Calculated properties

## BiTeCl/WSSe van der Waals heterostructure
r2SCAN+rVV10 results
remark: unreliable, as it has next to no gap
interlayer adhesion energy: 12.5 meV Å⁻²
d_int: 3.40 Å
dipole-induced potential step at the interface: 0.0459 eV

## MoTeS/PtS₂ van der Waals heterostructure
r2SCAN+rVV10 results
interlayer adhesion energy: 16.2 meV Å⁻²
d_int: 3.32 Å
dipole-induced potential step at the interface: 0.0424 eV

## SnS2 on GaS
r2SCAN+rVV10 results
interlayer adhesion energy: 12.4 meV Å⁻²
d_int: 3.49 Å
dipole-induced potential step at the interface: 0.0154 eV

## GaS/GaSe van der Waals heterostructure
r2SCAN+rVV10 results
interlayer adhesion energy: 12.3 meV Å⁻²
d_int: 3.53 Å
dipole-induced potential step at the interface: -0.0291 eV

## Bi₂Se₃/WSe₂ van der Waals heterostructure
r2SCAN+rVV10 results
remark: unreliable, as it has next to no gap
interlayer adhesion energy: 15.3 meV Å⁻²
d_int: 3.45 Å

## WSTe/ZrS₂ van der Waals heterostructure
r2SCAN+rVV10 results
remark: unreliable, as it has next to no gap
interlayer adhesion energy: 16.9 meV Å⁻²
d_int: 3.58 Å
dipole-induced potential step at the interface: -0.683 eV

## ZrSSe/PtTeS van der Waals heterostructure
r2SCAN+rVV10 results
interlayer adhesion energy: 14.7 meV Å⁻²
d_int: 3.31 Å
dipole-induced potential step at the interface: -0.0811 eV

## PtTe₂/MoSe₂ van der Waals heterostructure
r2SCAN+rVV10 results
interlayer adhesion energy: 15.8 meV Å⁻²
d_int: 3.61 Å
dipole-induced potential step at the interface: -0.0669 eV

## PtSeTe on WSe2
r2SCAN+rVV10 results
interlayer adhesion energy: 15.8 meV Å⁻²
d_int: 3.68 Å
dipole-induced potential step at the interface: -0.0117 eV

## CdI₂/MoO₃ van der Waals heterostructure
r2SCAN+rVV10 results
remark: unreliable, as it has next to no gap
interlayer adhesion energy: 7.51 meV Å⁻²
d_int: 3.21 Å
dipole-induced potential step at the interface: -0.388 eV

## In2Se3-oct/WSeS van der Waals heterostructure
r2SCAN+rVV10 results
interlayer adhesion energy: 15.5 meV Å⁻²
d_int: 3.40 Å
dipole-induced potential step at the interface: 0.127 eV

## Mo0.25W0.75Te2 on WSe2
r2SCAN+rVV10 results
interlayer adhesion energy: 17.4 meV Å⁻²
d_int: 3.72 Å
dipole-induced potential step at the interface: -0.0408 eV